Computed values

Crystal, Symmetry, Case, Method, Computed VBM–CBM gap [eV]
AsPdY, #216, with the lattice vectors of YPdSb, TM, 0.00
CTiZr3, #221, -, HSEsol+SOC, 0.00
ordered Cd0.5Zn0.5SnAs2, #82, under 1.5 GPa pressure, PBE0-1/3, 1.72
LaPdPt2Si2, #164, -, HISS, 0.00